- C6H6Li2O6 [C2/m, monoclinic]: r2SCAN and r2SCAN+rVV10 largest ω_LO among the polar modes 3566 cm⁻¹
- ScAgGe [P-62m, hexagonal]: HSE06 + SOC S (undoped, 300 K) -22 μV K⁻¹, S (undoped, 600 K) -9 μV K⁻¹, S (undoped, 900 K) 7 μV K⁻¹